Pca2_1 Hf₀.₅Zr₀.₅O₂:(Al,Gd) with 6.25% Al and 6.25% Gd on the cation sublattice and 3.12% charge-compensating V_O on the O sublattice, stress-free, one quasi-random Hf14Zr14Al2Gd2O62 cell, single domain, axis 1 the long one and 3 along the polarization as counted from fluorite by LDA (remark: not checked against measurements; uncertain, as one strain is very soft) → piezoelectric constant d31 6.5 pm/V, piezoelectric constant d32 -1.7 pm/V, piezoelectric constant d15 -28.1 pm/V, piezoelectric constant d24 96.1 pm/V
Li-Ta co-doped wurtzite AlN with 16.7% Li and 16.7% Ta on the cation sites, stress-free, one quasi-random Al32Li8Ta8N48 cell, single domain by LDA (remark: the same calculation in r2SCAN+rVV10 missed its lab check; uncertain, as one strain is very soft) → piezoelectric constant d31 -43.7 pm/V, piezoelectric constant d15 -1.1 pm/V
polar orthorhombic (Pca21) Hf0.5Zr0.5O2 with Tb on 12.5% of the cation sites and compensating vacancies on 3.12% of the O sites, stress-free, one quasi-random Hf14Zr14Tb4O62 cell, single domain, axis 1 the long one and 3 along the polarization as counted from fluorite by HSE06 (remark: not checked against measurements) → piezoelectric constant d31 0.9 pm/V, piezoelectric constant d32 -2.8 pm/V, piezoelectric constant d15 2.8 pm/V, piezoelectric constant d24 8.6 pm/V
polar orthorhombic (Pca21) HfO₂ with Ti on 12.5% of the cation sites, stress-free, one quasi-random Hf28Ti4O64 cell, single domain, axis 1 the long one and 3 along the polarization as counted from fluorite by LDA (remark: not checked against measurements) → piezoelectric constant d31 -3.3 pm/V, piezoelectric constant d32 -2.0 pm/V, piezoelectric constant d15 -3.6 pm/V, piezoelectric constant d24 9.0 pm/V
lanthanum-doped Hf₀.₇₅Zr₀.₂₅O₂ in the polar Pca2_1 phase, La on 12.5% of cation sites with compensating V_O on 3.12% of O sites, stress-free, one quasi-random Hf21Zr7La4O62 cell, single domain, axis 1 the long one and 3 along the polarization as counted from fluorite by LDA (remark: not checked against measurements; uncertain, as one strain is very soft) → piezoelectric constant d31 0.0 pm/V, piezoelectric constant d32 -4.4 pm/V, piezoelectric constant d15 2.9 pm/V, piezoelectric constant d24 7.6 pm/V
polar orthorhombic (Pca21) Hf0.5Zr0.5O2 with Sc on 12.5% of the cation sites and compensating vacancies on 3.12% of the O sites, stress-free, one quasi-random Hf14Zr14Sc4O62 cell, single domain, axis 1 the long one and 3 along the polarization as counted from fluorite by r²SCAN+rVV10 (remark: not checked against measurements) → piezoelectric constant d31 9.9 pm/V, piezoelectric constant d32 -7.6 pm/V, piezoelectric constant d15 3.1 pm/V, piezoelectric constant d24 16.0 pm/V
yttrium-doped Hf₀.₅Zr₀.₅O₂ in the polar Pca2_1 phase, Y on 12.5% of cation sites with compensating V_O on 3.12% of O sites, stress-free, one quasi-random Hf14Zr14Y4O62 cell, single domain, axis 1 the long one and 3 along the polarization as counted from fluorite by HSE06 (remark: not checked against measurements) → piezoelectric constant d31 1.5 pm/V, piezoelectric constant d32 -2.9 pm/V, piezoelectric constant d15 3.3 pm/V, piezoelectric constant d24 8.8 pm/V
Pca2_1 HfO₂:(Gd,Si) with 12.5% Gd and 6.25% Si on the cation sublattice and 3.12% charge-compensating V_O on the O sublattice, stress-free, one quasi-random Hf26Gd4Si2O62 cell, single domain, axis 1 the long one and 3 along the polarization as counted from fluorite by r2SCAN (remark: not checked against measurements; the polar phase is strongly distorted) → piezoelectric constant d31 -6.4 pm/V, piezoelectric constant d32 -2.5 pm/V, piezoelectric constant d15 -0.4 pm/V, piezoelectric constant d24 14.9 pm/V